crystal & functional & minimum adsorbate–surface Al–Ti distance [Å] & nearest-neighbor distance from adsorbate Al to surface Al [Å] & minimum adsorbate–surface O–Al distance [Å] & minimum adsorbate–surface Cl–Al distance [Å] & d(C–C) in the adsorbate [Å] & d_Al–O of the adsorbed species [Å] \\
\hline
Al(CH3CH(CH3)O)Cl2 adsorbed on Al-terminated γ-TiAl(110) & rev-vdW-DF2 & 2.76 & 2.79 & 1.88 & 2.40 & 1.52 & 1.85 \\